Calculated properties

- silanol-terminated SiO2 (α-cristobalite, (101) face) with 4.9 single ≡Si–OH sites per nm², N atom (in C4H12NSi; bonded to 2 C and Si; accepting an H bond from O) of the adsorbed product of the step O-H* + SiMe2(NMe2)2 → O-SiMe2(NMe2)* + HNMe2, adsorption density 0.61 nm⁻²: PBEsol ΔSCF on r²SCAN+rVV10 geometries (remark: its lab check passed, but had no case like this; the product may have lower forms) N 1s XPS peak position on a binding-energy scale zeroed at the adsorbate-free surface's vacuum level and calibrated with one measured line 404.71 eV
- β-Si3N4(0001) with 6.0 NH2 and 6.0 NH per nm², surface N atom (bonded to H and Si, and to 2 B of the adsorbate; donating an H bond to N; level with the adsorbate-free surface's top heavy atom) beside the adsorbed product of the step N-H* + B2H6 → N-B2H5* + H2, coverage 0.67 per nm²: HSE06 ΔSCF on r²SCAN+rVV10 geometries (remark: its lab check passed, but had no case like this; the product may have lower forms) N 1s XPS peak position on a binding-energy scale zeroed at the adsorbate-free surface's vacuum level and calibrated with one measured line 402.70 eV, N 1s relative binding energy (substrate line set to zero) 2.27 eV